Computed values

* cubic Ni₈N (Fm-3m): HSE06 magnetic moment per atom 0.6 μB/atom